We ran transition-state theory with Eckart tunneling on PBE0-D3(BJ)//ωB97X-D3(BJ) on the bimolecular gas-phase exchange TiI₄ + SiH₂Cl₂ → TiHI₃ + SiHCl₂I (remark: not checked against measurements) and found that its log10 k_HPL at 100 °C (k in cm³/molecule/s) is -28.1, its log10 k_HPL at 200 °C (k in cm³/molecule/s) is -25.3, its log10 k_HPL at 300 °C (k in cm³/molecule/s) is -23.4 and its log10 k_HPL at 400 °C (k in cm³/molecule/s) is -22.1.
When the SiH(CH₃)₂ + H₂O abstraction channel of the gas-phase SiH₂(CH₃)₂ + OH reaction is calculated with transition-state theory with Eckart tunneling on ωB97M-V//ωB97X-D3(BJ) (remark: overstated, as the saddle lies below the reactants), the log10 k_HPL at 100 °C (k in cm³/molecule/s) is -10.7, the log10 k_HPL at 200 °C (k in cm³/molecule/s) is -10.8, the log10 k_HPL at 300 °C (k in cm³/molecule/s) is -10.9 and the log10 k_HPL at 400 °C (k in cm³/molecule/s) is -10.9.
When the gas-phase reaction WF6 + cyclo[NHSiH2NHSiH2] → W(cyclo[NSiH2NHSiH2])F5 + HF (second reactant: a molecular model of a silazane ring of two Si; surface modeled: silicon nitride) is calculated with transition-state theory with Eckart tunneling on r2SCAN-D4//ωB97X-D3(BJ) (remark: not checked against measurements; a structure keeps a stray imaginary mode), the log10 k_HPL at 100 °C (k in cm³/molecule/s) is -25.8, the log10 k_HPL at 200 °C (k in cm³/molecule/s) is -23.5, the log10 k_HPL at 300 °C (k in cm³/molecule/s) is -21.9 and the log10 k_HPL at 400 °C (k in cm³/molecule/s) is -20.8.
When the TaF₄ + SiCl₃F abstraction channel of the gas-phase TaF₅ + SiCl₃ reaction is calculated with transition-state theory with Eckart tunneling on r2SCAN-D4//ωB97X-D3(BJ) (remark: not checked against measurements; a lower saddle may exist; strong spin-orbit coupling is left out), the log10 k_HPL at 100 °C (k in cm³/molecule/s) is -16.6, the log10 k_HPL at 200 °C (k in cm³/molecule/s) is -16.3, the log10 k_HPL at 300 °C (k in cm³/molecule/s) is -16.1 and the log10 k_HPL at 400 °C (k in cm³/molecule/s) is -15.9.
When the gas-phase reaction Hf(CH3)2Cp2 + SiCl(OSiH3)3 → Hf(CH3)Cp2Cl + Si(CH3)(OSiH3)3 (second reactant: a molecular model of a chloride; surface modeled: silica) is calculated with transition-state theory with Eckart tunneling on r2SCAN-D4//ωB97X-D3(BJ) (remark: not checked against measurements; part of the path wasn't followed, so the barrier may be higher), the log10 k_HPL at 100 °C (k in cm³/molecule/s) is -34.3, the log10 k_HPL at 200 °C (k in cm³/molecule/s) is -30.9, the log10 k_HPL at 300 °C (k in cm³/molecule/s) is -28.7 and the log10 k_HPL at 400 °C (k in cm³/molecule/s) is -27.1.
When the gas-phase addition CrO2Cl2 + H2O → CrO(OH)2Cl2 is calculated with transition-state theory with Eckart tunneling on CCSD(T)//ωB97X-D3(BJ) (remark: not checked against measurements; may be far slower at low pressure; its basis overbinds saddles with such heavy atoms, so the barrier is probably too low), the log10 k_HPL at 100 °C (k in cm³/molecule/s) is -34.3, the log10 k_HPL at 200 °C (k in cm³/molecule/s) is -30.0, the log10 k_HPL at 300 °C (k in cm³/molecule/s) is -27.2 and the log10 k_HPL at 400 °C (k in cm³/molecule/s) is -25.1.
When the gas-phase reaction MoF6 + SiH(NH2)3 → MoHF5 + SiF(NH2)3 (second reactant: a molecular model of a hydride on nitride; surface modeled: silicon nitride) is calculated with transition-state theory with Eckart tunneling on ωB97M-V//ωB97X-D3(BJ) (remark: not checked against measurements), the log10 k_HPL at 100 °C (k in cm³/molecule/s) is -19.3, the log10 k_HPL at 200 °C (k in cm³/molecule/s) is -18.3, the log10 k_HPL at 300 °C (k in cm³/molecule/s) is -17.7 and the log10 k_HPL at 400 °C (k in cm³/molecule/s) is -17.2.
When the gas-phase insertion pathway from MoO₂I₂ + SiCl₂ to MoO₂(SiCl₂I)I is calculated with transition-state theory with Eckart tunneling on PW6B95-D3(BJ)//ωB97X-D3(BJ) (remark: the same calculation in ωB97M-V missed its lab check on rates; a lower saddle may exist; overstated, as the saddle lies below the reactants; may be far slower at low pressure), the log10 k_HPL at 100 °C (k in cm³/molecule/s) is -9.6, the log10 k_HPL at 200 °C (k in cm³/molecule/s) is -9.6, the log10 k_HPL at 300 °C (k in cm³/molecule/s) is -9.6 and the log10 k_HPL at 400 °C (k in cm³/molecule/s) is -10.0.
We ran transition-state theory with Eckart tunneling on r2SCAN-D4//ωB97X-D3(BJ) on the gas-phase reaction Si(CH3)3(N(CH3)2) + SiH(OSiH3)3 → SiH(CH3)3 + Si(OSiH3)3(N(CH3)2) (second reactant: a molecular model of a hydride; surface modeled: silica) (remark: not checked against measurements) and found that its log10 k_HPL at 100 °C (k in cm³/molecule/s) is -31.4, its log10 k_HPL at 200 °C (k in cm³/molecule/s) is -28.4, its log10 k_HPL at 300 °C (k in cm³/molecule/s) is -26.5 and its log10 k_HPL at 400 °C (k in cm³/molecule/s) is -25.1.
When the reaction of RhCl(CO)₂ with SiH₄ to form Rh(SiH₃)(CO)₂ and HCl in the gas phase is calculated with transition-state theory with Eckart tunneling on PW6B95-D3(BJ)//ωB97X-D3(BJ) (remark: not checked against measurements), the log10 k_HPL at 100 °C (k in cm³/molecule/s) is -15.1, the log10 k_HPL at 200 °C (k in cm³/molecule/s) is -14.6, the log10 k_HPL at 300 °C (k in cm³/molecule/s) is -14.3 and the log10 k_HPL at 400 °C (k in cm³/molecule/s) is -14.0.
We ran transition-state theory with Eckart tunneling on PW6B95-D3(BJ)//ωB97X-D3(BJ) on the bimolecular oxidative-addition reaction between Rh(CH₂CHCH₂)(CO)₂(g) and HCl(g) producing RhH(CH₂CHCH₂)Cl(CO)₂(g) (remark: the same calculation in ωB97M-V missed its lab check on rates; may be far slower at low pressure) and found that its log10 k_HPL at 100 °C (k in cm³/molecule/s) is -22.1, its log10 k_HPL at 200 °C (k in cm³/molecule/s) is -20.2, its log10 k_HPL at 300 °C (k in cm³/molecule/s) is -19.0 and its log10 k_HPL at 400 °C (k in cm³/molecule/s) is -18.1.
We ran transition-state theory with Eckart tunneling on PBE0-D3(BJ)//ωB97X-D3(BJ) on the bimolecular oxidative-addition reaction between IrH(CO)₃(g) and H₂(g) producing IrH₃(CO)₃(g) (remark: the same calculation in ωB97M-V missed its lab check on rates; may be far slower at low pressure) and found that its log10 k_HPL at 100 °C (k in cm³/molecule/s) is -10.7, its log10 k_HPL at 200 °C (k in cm³/molecule/s) is -10.6, its log10 k_HPL at 300 °C (k in cm³/molecule/s) is -10.5 and its log10 k_HPL at 400 °C (k in cm³/molecule/s) is -10.4.